| Compound | Space group | Case | Theory | Remark | Result | expt. |
|---|---|---|---|---|---|---|
| SrSn4 | C2/c | antimony incorporated on the tin sublattice (11-fold site), sublattice concentration 1/24 | r2SCAN | - | lattice constant a 4.658 Å; b-axis length 17.48 Å; c-axis length 7.128 Å; mean dopant–neighbour distance over the 11 closest atoms 3.396 Å; per-atom volume change ΔV/V0 0.106 % | - |
| Tl2Pb2Se3 | C2/m | - | HSE06 | - | calculated smallest direct gap 1.206 eV | - |
| Mg4LaGa3 | P4/mmm | neutral vacancy on the gallium sublattice (9-fold site), calculated in a cell of 32 atoms | LDA | - | density of states within about 0.4 eV of the Fermi energy 0.417 states/eV per atom | - |
| NpH2 (neptunium dihydride) | Fm-3m | tantalum incorporated on the neptunium sublattice, sublattice concentration 1/16 | MACE-MPA-0 (machine-learned potential) | not the ground state | ΔE_sub -0.18 eV | - |
| Pt2BiSe3 | R-3m | neutral Bi vacancy, 48-atom cell, from the pure elements | rVV10 | - | defect formation energy 0.29 eV | - |
| TaNi2Al5 | I4/mmm | - | PET-OMat-S (machine-learned potential) | - | lowest q = 0 optical phonon frequency ν_opt (minus sign if imaginary) 124.8 cm⁻¹ | - |
| TlSnCl3 (thallium tin trichloride) | R-3 | neutral thallium-on-tin antisite defect, calculated in a cell of 30 atoms | r2SCAN+rVV10 | - | mean radial shift ⟨Δr⟩ of the defect's first neighbours (negative if inward) 0.884 Å; largest host-atom relaxation distance 1.070 Å | - |
| CdSnZnO3(010) surface | P2_1/m | d_slab = 4.4 Å | LDA | - | valence band maximum below the vacuum level 5.55 eV | - |
| Bi2S3O12 | C2/c | - | SevenNet-0 (machine-learned potential) | - | heat of formation -1.42 eV atom⁻¹ | Bi2S3O12 (phase not stated): formation enthalpy = -2544.3 kJ/mol (298 K) |
| W2OsTe4 | P-1 | - | PET-OMAD-S (machine-learned potential) | - | K0 45 GPa | - |
| SrNi2ZnF8 | Cmmm | S substituting for F (next to 2 Ni and 1 Zn), 1 in 32 | HSE06 | - | ΔE_sub 4.24 eV | - |
| In3Bi3S8 | R-3m | Zn substituting for In (6-fold site), 1 in 6 | PBEsol | - | ΔE_sub -0.12 eV | - |
| NiCu11Sn4 | Pmm2 | neutral tin-on-copper antisite defect (site 2 of 6), calculated in a cell of 32 atoms | r2SCAN | - | mean radial shift ⟨Δr⟩ of the defect's first neighbours (negative if inward) 0.083 Å; largest host-atom relaxation distance 0.217 Å | - |
| Cd3Zn2SeTe4 | R3m | neutral Te vacancy (site 3 of 4), 40-atom cell, from the pure elements | r2SCAN | - | defect formation energy 3.13 eV | - |
| Hf3TaS7Se | P3m1 | neutral vacancy on the sulfur sublattice (site 4 of 7), 36-atom host supercell, chemical potentials taken from the elemental phases | r2SCAN-L | doubtful: it includes the strain energy of another functional's geometry | defect formation energy 2.71 eV | - |
| Ti3Cu4Al2(11-20) surface | P-3m1 | d_slab = 6.4 Å | PBEsol+DMFT | - | long-time d-shell moment in the paramagnet (maximum over sites) 0.656 μ_B; largest instantaneous d-shell magnetic moment 1.771 μ_B; quasiparticle mass enhancement 1/Z 1.488 | - |
| CrAu8Ag2 | P-1 | (001) surface, 7.6 Å film | PBEsol+DMFT | not the ground state | long-time d-shell moment in the paramagnet (maximum over sites) 4.469 μ_B; largest instantaneous d-shell magnetic moment 4.532 μ_B | - |
| Nb2Cu3Si | P63/mmc | Cr substituting for Nb, 1 in 12 | PBEsol | - | density of states within about 0.4 eV of the Fermi energy 0.870 states/eV per atom; spin polarisation near the Fermi level -8.17 %; total spin moment per cell 2.089 μ_B; maximum local spin moment 2.374 μ_B | - |
| Sr2CuZn2Sb3 | P6_3/mmc | neutral copper-on-zinc antisite defect, calculated in a cell of 48 atoms | r2SCAN+rVV10 | - | calculated E_LUMO − E_HOMO 0.000 eV | - |
| Li4IrO5 | I4/m | fluorine incorporated on the oxygen sublattice (next to 1 Ir and 5 Li), doped with 20% fluorine | r2SCAN+D3(BJ)-ATM | doubtful: the average over energy may be far from the value at the Fermi level itself, and can even change the other way | density of states within about 0.4 eV of the Fermi energy 0.465 states/eV per atom | - |
| ordered Zr0.5Ti0.5SSe | Cm | - | rVV10 | - | cell volume per atom 23.1 Å³ per atom | - |
| Hf2ZrSiC4 | P3m1 | (11-20) surface, 7.0 Å film | HSE06 | - | electron affinity χ 2.41 eV | - |
| KGaPo2 | I4/mcm | lead incorporated on the gallium sublattice, sublattice concentration 1/8 | HSE06 | doubtful | total spin moment per cell 1 μ_B | - |
| CoPd2 | I4/mmm | neutral vacancy on the palladium sublattice, calculated in a cell of 27 atoms | r2SCAN | - | density of states within about 0.4 eV of the Fermi energy 0.748 states/eV per atom; spin polarisation near the Fermi level -62.10 %; total spin moment per cell 24.31 μ_B; maximum local spin moment 2.276 μ_B | - |